LDA predicts that ordered Mo₀.₅W₀.₅SSe (space group P6̄m2) has a hole effective mass mh* harmonically averaged over directions of 0.763 mₑ.

PBEsol predicts that ScNbO₄ (space group P2₁) (remark: doubtful) has a hole effective mass mh* harmonically averaged over directions of 3.345 mₑ.

PBEsol predicts that AgBi₂S₃Br (space group P2₁/m) (+2.4% uniaxial strain along [100], other dimensions held) (remark: doubtful) has a hole effective mass mh* harmonically averaged over directions of 0.530 mₑ.

PBEsol+D3(BJ) predicts that NaCl-type AgCl (-0.5% biaxial strain in the (001) plane) has a hole effective mass mh* harmonically averaged over directions of 0.631 mₑ, a ΔE vs. the undeformed cell of 0.357 meV/atom and a ⟨σ∥⟩ (tension positive) of -0.607 GPa.

PBEsol predicts that LiPb₂O₆I (space group Fm3̄m) (+3% biaxial strain in the (111) plane) (remark: doubtful) has a hole effective mass mh* harmonically averaged over directions of 1.741 mₑ.

PBE predicts that In2GaAlO6 (space group P-6m2) (-2.25% biaxial strain in the (0001) plane, other dimensions held) (remark: doubtful) has a hole effective mass mh* harmonically averaged over directions of 2.124 mₑ.

WC predicts that BaCaTi2O6 (space group P4mm) (remark: doubtful: it relaxed to a cell whose proportions differ from the given one's by over 8%) has a hole effective mass mh* harmonically averaged over directions of 1.401 mₑ.

GLLB-SC gives an ultrathin sheet of ZrSSe (-1.6% biaxial strain in its plane) a hole effective mass mh* harmonically averaged over directions of 0.240 mₑ.

GFN1-xTB (tight binding) gives ordered W₀.₂₅Mo₀.₇₅S₂ (space group Imm2) (remark: doubtful) a hole effective mass mh* harmonically averaged over directions of 1.195 mₑ.

r2SCAN gives ordered AlAs₀.₅Sb₀.₅ (space group P4̄m2) a hole effective mass mh* harmonically averaged over directions of 0.222 mₑ.

PBEsol predicts that YTaO₄ (space group P4̄m2) (at 3 GPa) (remark: doubtful) has a hole effective mass mh* harmonically averaged over directions of 1.365 mₑ.

PBEsol predicts that SnC₂O₆ (space group C2) (+0.75% shear strain between [001] and [010]) has a hole effective mass mh* harmonically averaged over directions of 2.086 mₑ, a ΔE vs. the undeformed cell of 0.026 meV/atom and a shear stress τ of 0.110 GPa.